Calculated properties

We ran RPBE on r²SCAN geometries on the recoil ejection of SiHO2 from the surface of Si0.5Ge0.5(100)-(2×1), with one H on each dimer atom, then modified (added O: 6.5 per nm²) (kick along the outward normal to the group SiHO2 as a whole with ligands that it shared with its neighbours, which has 1 Si-O, 1 O-Ge and 1 O-Si bonds to the surface and whose Si lies 1.21 Å below the highest atom, 1.22 nm² cell at 0 K) (remark: not checked against measurements) and found that its neutral SiHO₂ removal energy at frozen geometry is 10.23 eV.
We ran r2SCAN meta-GGA on the recoil ejection of N from the surface of GaN(0001) with an F to top-Ga ratio of 3:4 (N atom 2.34 Å below the topmost atom, with 4 N-Ga bonds to the surface, recoil along the outward surface normal, 1.05 nm² cell, 0 K) (remark: not checked against measurements) and found that its energy required to fully detach neutral N without re-optimisation of any atomic positions is 8.70 eV.
When the recoil ejection of HCl from the surface of rearranged form of bare monoclinic HfO2(001), then modified (added HCl: 8.5 per nm²) (0 K, 1.06 nm² cell, kick of HCl as one unit along the outward surface normal, not covalently bound, Cl outermost) is calculated with RPBE on r²SCAN geometries (remark: not checked against measurements), the neutral HCl removal energy at frozen geometry is -0.01 eV.
We ran r2SCAN meta-GGA on the recoil ejection of MgF from the surface of MgO(100) after 2.8 per nm² O-to-2 F replacements on the bare surface (kick along the outward normal to the group MgF as a whole with ligands that it shared with its neighbours, which has 3 Mg-F and 1 F-Mg bonds to the surface and whose Mg is outermost, 1.41 nm² cell at 0 K) (remark: not checked against measurements) and found that its neutral MgF removal energy at frozen geometry is 10.97 eV.
We ran HSE06 on r²SCAN geometries on the recoil ejection of HCl from the surface of reconstructed amorphous Al₂O₃ with OH, plus 7.2 HCl per nm² (0 K, 1.11 nm² cell, kick of HCl as one unit along the outward surface normal, not covalently bound, Cl outermost) (remark: not checked against measurements; a learned potential made the glass) and found that its neutral HCl removal energy at frozen geometry is 0.28 eV.
We ran RPBE on r²SCAN geometries on the recoil ejection of O from the surface of (111)-oriented copper with 9.1 × 10¹⁴ oxygen atoms/cm² added to its bare surface (O atom 1.45 Å below the topmost atom, with 4 O-Cu bonds to the surface, recoil along the outward surface normal, 0.66 nm² cell, 0 K) (remark: the same calculation in r2SCAN missed its lab check on differences between elements' cohesive energies) and found that its energy required to fully detach neutral O without re-optimisation of any atomic positions is 5.21 eV.
When the recoil ejection of NH from the surface of initially bare β-Si3N4(10-10), then modified (added HF: 0.8 per nm²) (center-of-mass impulse on NH along the outward normal, with its N atom 2.06 Å below the highest atom and 2 N-Si bonds to the substrate, cell area 1.32 nm², T = 0 K) is calculated with HSE06 on r²SCAN geometries (remark: not checked against measurements), the neutral NH removal energy at frozen geometry is 7.01 eV.
We ran r2SCAN meta-GGA on the recoil ejection of Ti from the surface of TiN(100) after 2.8 per nm² N-to-3 F replacements on the bare surface (kick along the outward normal to Ti, 1 Ti-N and 4 Ti-F bonds to the surface, 0.20 Å below the highest atom, 0.71 nm² cell at 0 K) (remark: not checked against measurements; the free atom's calculated spin isn't the real one's) and found that its energy required to fully detach neutral Ti without re-optimisation of any atomic positions is 10.69 eV.
We ran RPBE on r²SCAN geometries on the recoil ejection of GeCl from the surface of initially clean asymmetric-dimer Ge(100)-p(2×2) with HCl added to a coverage of 3.1 × 10¹⁴ cm⁻² (entire GeCl fragment knocked perpendicularly away from the surface, initially held by 3 Ge–Ge bonds with its Ge atom 2.03 Å lower than the highest atom, lateral cell area 1.28 nm², 0 K) (remark: the same calculation in r2SCAN missed its lab check on differences between elements' cohesive energies) and found that its neutral GeCl removal energy at frozen geometry is 4.12 eV.
When the recoil ejection of Br from the surface of initially bare amorphous InGaZnO₄, then with 0.9 HBr per nm² added (outermost surface Br, 2-fold coordinated to Zn, kicked straight out along the normal, lateral cell area 1.16 nm², 0 K) is calculated with r2SCAN meta-GGA (remark: not checked against measurements; not converged with the k-mesh; a learned potential made the glass), the energy required to fully detach neutral Br without re-optimisation of any atomic positions is 4.32 eV.
When the recoil ejection of H from the surface of siloxane-reconstructed bare α-quartz SiO₂(0001) after addition of HCl at 3.5 nm⁻² (outward normal impulse on an outermost hydrogen atom bound to 1 surface oxygen atom, 1.44 nm² simulation cell at 0 K) is calculated with r²SCAN+rVV10 on r²SCAN geometries (remark: not checked against measurements), the energy required to fully detach neutral H without re-optimisation of any atomic positions is 5.47 eV.
When the recoil ejection of Al from the surface of bare Al(110) (kick along the outward normal to the Al atom, which has 11 Al-Al bonds to the surface and lies 1.28 Å below the highest atom, 0.90 nm² cell at 0 K) is calculated with r2SCAN meta-GGA (remark: this method missed its lab check on differences between elements' cohesive energies), the energy required to fully detach neutral Al without re-optimisation of any atomic positions is 4.32 eV.
When the recoil ejection of O from the surface of Pt(111), with a quarter layer of O in fcc hollows (2×2) (outermost surface O, 3-fold coordinated to Pt, kicked straight out along the normal, lateral cell area 1.07 nm², 0 K) is calculated with r²SCAN+rVV10 on r²SCAN geometries (remark: the same calculation in r2SCAN missed its lab check on differences between elements' cohesive energies), the energy required to fully detach neutral O without re-optimisation of any atomic positions is 4.40 eV.
We ran PBEsol on r²SCAN geometries on the recoil ejection of MoF from the surface of (100)-oriented molybdenum with 5.1 × 10¹⁴ fluorine atoms/cm² added to its bare surface (kick along the outward normal to the group MoF as a whole with ligands that it shared with its neighbours, which has 9 Mo-Mo and 1 F-Mo bonds to the surface and whose Mo lies 1.48 Å below the highest atom, 0.79 nm² cell at 0 K) (remark: the same calculation in r2SCAN missed its lab check on differences between elements' cohesive energies) and found that its neutral MoF removal energy at frozen geometry is 8.47 eV.
We ran PBEsol on r²SCAN geometries on the recoil ejection of Al from the surface of surface obtained by adding 4.3 Cl atoms per nm² to the bare (110) face of NiAl (kick along the outward normal to the Al atom, which has 6 Al-Ni, 4 Al-Al and 1 Al-Cl bonds to the surface and lies 1.92 Å below the highest atom, 0.92 nm² cell at 0 K) (remark: not checked against measurements) and found that its energy required to fully detach neutral Al without re-optimisation of any atomic positions is 6.12 eV.
When the recoil ejection of Mo from the surface of single-layer MoS₂ nanosheet (Mo atom 1.56 Å below the topmost atom, with 6 Mo-S bonds to the surface, recoil along the outward surface normal, 1.40 nm² cell, 0 K) is calculated with HSE06 on r²SCAN geometries (remark: not checked against measurements), the energy required to fully detach neutral Mo without re-optimisation of any atomic positions is 13.87 eV.
When the recoil ejection of Al(NH2) from the surface of AlN(10-10) with a single NH₂ on each outermost Al and a single H on each outermost N (center-of-mass impulse on Al(NH₂) along the outward normal, with its Al atom 2.49 Å below the highest atom and 3 Al-N bonds to the substrate, cell area 0.93 nm², T = 0 K) is calculated with RPBE on r²SCAN geometries (remark: not checked against measurements), the neutral Al(NH₂) removal energy at frozen geometry is 8.10 eV.
We ran r²SCAN+rVV10 on r²SCAN geometries on the recoil ejection of W from the surface of clean W(100) (kick 25° from the outward normal at a random open azimuth to the outermost W, which has 9 W–W bonds to the surface, 0.80 nm² cell at 0 K) (remark: the same calculation in r2SCAN missed its lab check on differences between elements' cohesive energies; r2SCAN probably overstates the slab's magnetism; the free atom's calculated spin isn't the real one's) and found that its energy required to fully detach neutral W without re-optimisation of any atomic positions is 8.21 eV.